{"compound": "tetragonal GaPt9Hf2", "space_group": "P4/mmm", "system": "neutral vacant Pt site (VPt) (site 3 of 4), 24-atom supercell", "method": "DFT (r2SCAN)", "average outward movement of the atoms coordinating the defect site [angstrom]": -0.026, "maximum displacement of a host atom from its unrelaxed position [angstrom]": 0.048}
{"compound": "tetragonal GaMgCa6", "space_group": "I4/mmm", "system": "neutral vacant Mg site (VMg), 32-atom supercell", "method": "DFT (r2SCAN)", "average outward movement of the atoms coordinating the defect site [angstrom]": -0.092, "maximum displacement of a host atom from its unrelaxed position [angstrom]": 0.114}
{"compound": "tetragonal RhLaPF", "space_group": "P4/nmm", "system": "neutral antisite P on the Rh sublattice (PRh), 32-atom supercell", "method": "DFT (r2SCAN)", "average outward movement of the atoms coordinating the defect site [angstrom]": 0.131, "maximum displacement of a host atom from its unrelaxed position [angstrom]": 0.136}
{"compound": "tetragonal ordered W0.5Mo0.5Ge0.25Si1.75", "space_group": "P4mm", "system": "neutral antisite W on the Mo sublattice (WMo) (next to 1 Ge and 9 Si), 48-atom supercell", "method": "DFT (r2SCAN)", "average outward movement of the atoms coordinating the defect site [angstrom]": 0.001, "maximum displacement of a host atom from its unrelaxed position [angstrom]": 0.004}
{"compound": "rhombohedral Zr2HfAl4C6", "space_group": "R-3m", "system": "neutral vacant C site (VC) (next to 3 Al and 3 Zr), 52-atom supercell", "method": "DFT (r2SCAN)", "average outward movement of the atoms coordinating the defect site [angstrom]": 0.109, "maximum displacement of a host atom from its unrelaxed position [angstrom]": 0.158}
{"compound": "rhombohedral Ru", "space_group": "R-3m", "system": "neutral Ru vacancy (VRu) (site 2 of 2), 36-atom supercell", "method": "DFT (r2SCAN)", "average outward movement of the atoms coordinating the defect site [angstrom]": -0.006, "maximum displacement of a host atom from its unrelaxed position [angstrom]": 0.053}
{"compound": "rhombohedral AgAu2PdBa6", "space_group": "R3", "system": "neutral vacant Au site (VAu) (next to 1 Ag and 6 Ba), 30-atom supercell", "method": "DFT (PBEsol)", "average outward movement of the atoms coordinating the defect site [angstrom]": 0.078, "maximum displacement of a host atom from its unrelaxed position [angstrom]": 0.360}
{"compound": "tetragonal ordered CaPd2Ge1.5Si0.5", "space_group": "P-4m2", "system": "neutral vacant Pd site (VPd) (site 3 of 3), 30-atom supercell", "method": "DFT (r2SCAN)", "average outward movement of the atoms coordinating the defect site [angstrom]": -0.264, "maximum displacement of a host atom from its unrelaxed position [angstrom]": 0.583}
{"compound": "orthorhombic Bi3Sr2", "space_group": "Pnna", "system": "neutral vacant Bi site (VBi) (10-fold site), 40-atom supercell", "method": "DFT (r2SCAN)", "average outward movement of the atoms coordinating the defect site [angstrom]": -0.058, "maximum displacement of a host atom from its unrelaxed position [angstrom]": 0.447}
{"compound": "orthorhombic ordered In0.25Al0.75N", "space_group": "Amm2", "system": "neutral vacant N site (VN) (next to 3 Al and 1 In), 32-atom supercell", "method": "DFT (r2SCAN)", "average outward movement of the atoms coordinating the defect site [angstrom]": 0.020, "maximum displacement of a host atom from its unrelaxed position [angstrom]": 0.486}
{"compound": "trigonal ordered Hf0.5Zr0.25Ti0.25S2", "space_group": "P3m1", "system": "neutral vacant S site (VS) (site 1 of 8), 36-atom supercell", "method": "r²SCAN+D3(BJ)", "average outward movement of the atoms coordinating the defect site [angstrom]": 0.309, "maximum displacement of a host atom from its unrelaxed position [angstrom]": 0.323}
{"compound": "Pb5SnTe6", "space_group": "P2/m", "system": "neutral Te-on-Pb antisite (site 2 of 3), 24-atom cell", "method": "DFT (r2SCAN)", "average outward movement of the atoms coordinating the defect site [angstrom]": -0.030, "maximum displacement of a host atom from its unrelaxed position [angstrom]": 0.283}
{"compound": "monoclinic Sc4GeAsTe2", "space_group": "P2/m", "system": "neutral vacant Sc site (VSc) (next to 2 As, 1 Ge and 3 Te), 32-atom supercell", "method": "DFT (r2SCAN)", "average outward movement of the atoms coordinating the defect site [angstrom]": 0.015, "maximum displacement of a host atom from its unrelaxed position [angstrom]": 0.061}
{"compound": "tetragonal Pd4YMg3", "space_group": "P4/mmm", "system": "neutral vacant Y site (VY), 32-atom supercell", "method": "DFT (r2SCAN)", "average outward movement of the atoms coordinating the defect site [angstrom]": -0.080, "maximum displacement of a host atom from its unrelaxed position [angstrom]": 0.148}
{"compound": "monoclinic ordered Ba2.5Sr2.5Mg", "space_group": "C2/m", "system": "neutral vacant Mg site (VMg), 36-atom supercell", "method": "DFT (r2SCAN)", "average outward movement of the atoms coordinating the defect site [angstrom]": 0.028, "maximum displacement of a host atom from its unrelaxed position [angstrom]": 0.225}
{"compound": "triclinic Bi4Pb7Se13", "space_group": "P-1", "system": "neutral vacant Se site (VSe) (site 7 of 7), 48-atom supercell", "method": "DFT (r2SCAN)", "average outward movement of the atoms coordinating the defect site [angstrom]": -0.170, "maximum displacement of a host atom from its unrelaxed position [angstrom]": 0.551}
{"compound": "monoclinic SrPO3F", "space_group": "P21/c", "system": "neutral vacant Sr site (VSr), 24-atom supercell", "method": "DFT (r2SCAN)", "average outward movement of the atoms coordinating the defect site [angstrom]": 0.111, "maximum displacement of a host atom from its unrelaxed position [angstrom]": 0.280}
{"compound": "tetragonal In2ZnNiRh4", "space_group": "P4/mmm", "system": "neutral vacant In site (VIn) (site 1 of 2), 32-atom supercell", "method": "DFT (r2SCAN)", "average outward movement of the atoms coordinating the defect site [angstrom]": -0.118, "maximum displacement of a host atom from its unrelaxed position [angstrom]": 0.118}
{"compound": "Mn4AuSiC2", "space_group": "P-6m2", "system": "neutral Si-on-Au antisite, 32-atom cell", "method": "DFT (r2SCAN)", "average outward movement of the atoms coordinating the defect site [angstrom]": -0.019, "maximum displacement of a host atom from its unrelaxed position [angstrom]": 0.049}
{"compound": "trigonal ordered GaSe0.625S0.375", "space_group": "P3m1", "system": "neutral vacant Se site (VSe) (site 2 of 5), 48-atom supercell", "method": "r²SCAN+D3(BJ)", "average outward movement of the atoms coordinating the defect site [angstrom]": -0.353, "maximum displacement of a host atom from its unrelaxed position [angstrom]": 0.358}
{"compound": "trigonal ordered K1.5Na0.5PO3F", "space_group": "P-3m1", "system": "neutral vacant K site (VK) (6-fold site), 28-atom supercell", "method": "DFT (r2SCAN)", "average outward movement of the atoms coordinating the defect site [angstrom]": 0.139, "maximum displacement of a host atom from its unrelaxed position [angstrom]": 0.168}
{"compound": "triclinic ZnTi8Sb2", "space_group": "P-1", "system": "neutral vacant Ti site (VTi) (site 3 of 4), 33-atom supercell", "method": "DFT (r2SCAN)", "average outward movement of the atoms coordinating the defect site [angstrom]": -0.027, "maximum displacement of a host atom from its unrelaxed position [angstrom]": 0.183}
{"compound": "trigonal NbSi4C5", "space_group": "P3m1", "system": "neutral vacant Si site (VSi) (site 4 of 4), 70-atom supercell", "method": "DFT (r2SCAN)", "average outward movement of the atoms coordinating the defect site [angstrom]": 0.224, "maximum displacement of a host atom from its unrelaxed position [angstrom]": 0.243}
{"compound": "rhombohedral CoRu3La2", "space_group": "R-3m", "system": "neutral antisite La on the Co sublattice (LaCo), 24-atom supercell", "method": "DFT (PBEsol)", "average outward movement of the atoms coordinating the defect site [angstrom]": 0.127, "maximum displacement of a host atom from its unrelaxed position [angstrom]": 0.143}
{"compound": "monoclinic ordered Ba2AsCl0.5I0.5", "space_group": "P2/m", "system": "neutral antisite Cl on the As sublattice (ClAs) (site 1 of 2), 32-atom supercell", "method": "DFT (r2SCAN)", "average outward movement of the atoms coordinating the defect site [angstrom]": 0.170, "maximum displacement of a host atom from its unrelaxed position [angstrom]": 0.211}
{"compound": "orthorhombic Ta2SrNaO6", "space_group": "Cmmm", "system": "neutral vacant Ta site (VTa), 30-atom supercell", "method": "DFT (r2SCAN)", "average outward movement of the atoms coordinating the defect site [angstrom]": 0.171, "maximum displacement of a host atom from its unrelaxed position [angstrom]": 0.770}
{"compound": "tetragonal In7Rh5", "space_group": "I4mm", "system": "neutral vacant Rh site (VRh) (10-fold site), 36-atom supercell", "method": "DFT (r2SCAN)", "average outward movement of the atoms coordinating the defect site [angstrom]": 0.012, "maximum displacement of a host atom from its unrelaxed position [angstrom]": 0.128}
{"compound": "cubic InTi3", "space_group": "Pm-3n", "system": "neutral antisite In on the Ti sublattice (InTi), 32-atom supercell", "method": "DFT (r2SCAN)", "average outward movement of the atoms coordinating the defect site [angstrom]": 0.044, "maximum displacement of a host atom from its unrelaxed position [angstrom]": 0.139}
{"compound": "monoclinic AuMnO3", "space_group": "P21/m", "system": "neutral vacant O site (VO) (next to 1 Au and 2 Mn), 30-atom supercell", "method": "DFT (r2SCAN)", "remark": "not the ground state", "average outward movement of the atoms coordinating the defect site [angstrom]": -0.125, "maximum displacement of a host atom from its unrelaxed position [angstrom]": 0.453}
{"compound": "monoclinic Pd2Ca3As4", "space_group": "C2/m", "system": "neutral antisite Ca on the Pd sublattice (CaPd), 36-atom supercell", "method": "DFT (r2SCAN)", "average outward movement of the atoms coordinating the defect site [angstrom]": -0.020, "maximum displacement of a host atom from its unrelaxed position [angstrom]": 1.252}
{"compound": "monoclinic WV2TiSi8", "space_group": "P2", "system": "neutral vacant vanadium site (Va_V) (10-fold site), 36-atom supercell", "method": "DFT (r2SCAN)", "average outward movement of the atoms coordinating the defect site [angstrom]": -0.027, "maximum displacement of a host atom from its unrelaxed position [angstrom]": 0.126}
{"compound": "tetragonal Zn4IrY5", "space_group": "P4/mmm", "system": "neutral antisite Ir on the Zn sublattice (IrZn) (14-fold site), 40-atom supercell", "method": "DFT (r2SCAN)", "average outward movement of the atoms coordinating the defect site [angstrom]": -0.035, "maximum displacement of a host atom from its unrelaxed position [angstrom]": 0.097}